Calculated properties

reaction AlH(CH3)2* → AlH(CH3)* + CH3* on Al-terminated θ-CuAl2(001) precovered with 1.1 iPr-amd per nm², 1.83 nm² cell, iPr-amd: N,N'-diisopropylacetamidinate by rev-vdW-DF2 => TS Al···C distance (bond cleavage) 2.62 Å, magnitude of the TS imaginary frequency with the slab atoms held fixed 95 cm⁻¹, net charge on the adsorbate at the saddle point (Bader partitioning) -0.55 e, ZPE(TS) − ZPE(reactant state) 0.00 eV
normal As-As bond close to the interface between Al2O3 and the As-terminated GaAs(001) surface, 1.5 Å into the GaAs from interface 2, the lower As-terminated (001) face of GaAs against Al2O3, total charge 0, reaction: As-As + H2O → As-OH + H-As by r2SCAN+rVV10 (remark: one path at one site in one model; may include a change elsewhere in the stack; more than one step, with one saddle converged; not checked against measurements) => ETS relative to neutral site + H2O(g) 1.09 eV
fluorinated monoclinic ZrO2(-111) surface with 18.0 F atoms per nm², recoil ejection of O from the surface, kicked atom O (3 O-Zr bonds to the surface, height 1.89 Å below the highest atom), launched at 25° to the outward surface normal, azimuth random among open directions, cell area 1.33 nm², 0 K by r²SCAN (remark: on a coarse k-mesh that may miss the band edges) => theoretical slab band gap before the recoil 4.70 eV
clean wurtzite ZnO(10-10) slab, ordered monolayer of the carboxylic acid C13H10O2 (R-COOH → RCOO* + H*, R = biphenyl-4-yl, H* on a surface anion) by rev-vdW-DF2 (remark: not checked against measurements; a small difference, which magnifies errors) => ΔE per added molecule (2.39 → 2.98 molecules/nm², ΔE < 0 favorable) -3.2 eV, ΔE per added molecule (2.98 → 3.98 molecules/nm², ΔE < 0 favorable) -1.9 eV
α-quartz SiO2(10-10) surface with 7.6 vicinal silanols/nm², band of the umbrella of CH3 bonded to Si (3 modes per cell) at the reacting site after the step O-H* + SiMe3(NMe2) → O-SiMe3* + HNMe2, slab model with a cell area of 1.3 nm² by rev-vdW-DF2 (remark: not checked against measurements; the product may have lower forms) => infrared intensity I⊥ (per cell, field perpendicular to the surface plane) 16 km/mol
rutile TiO2 in P42/mnm, Ga–Al complex (Ga_{Ti}–Al_{Ti}), charge -1, spin 1/2, about C1 symmetry, nucleus: O with 2 Ti at 1.89 to 1.99 Å and 1 Al at 1.94 Å, 2.69 Å from the atom with the most spin, mean of 2 alike by DD-PBE0 on HSE06 geometries (remark: this charge is never the stable one) => ¹⁷O A_iso -5.46 MHz, anisotropic part b of the ¹⁷O hyperfine interaction (A∥ = a_iso + 2b) -5.85 MHz, atomic spin population (Voronoi partitioning) 0.033 electrons
H interstitial near the amorphous La2O3/amorphous HfO2 interface, depth of 0.1 Å in amorphous La2O3 from interface 1, 1 O neighbor(s) in charge state +1, 1 Hf and 2 La neighbor(s) in charge state -1, EF = E_VBM of a-La2O3, referenced to molecular H2 by HSE06 (remark: one site in one model; the H stays a proton, with its electrons on the stack's own atoms; not checked against measurements) => formation energy of the 0 charge state 1.23 eV
aqueous [Bi(C6H4O2)2]⁻, distorted seesaw, singlet, ligand bound by 4 phenolic O; ligand, in any protonation state: catecholate by ωB97M-V/SMD//B3LYP-D4 with no outer waters => lowest Wiberg bond order from Bi to the ligand's phenolic O 0.44, highest Wiberg bond order from Bi to the ligand's phenolic O 0.54